Crystal, Symmetry, Theory, Result
orthorhombic CsDyS₄Si, #19, r2SCAN+rVV10, E_f -1.69 eV atom⁻¹
orthorhombic CaCuO₄Rh, #74, r²SCAN, volume 12.2 A^3/atom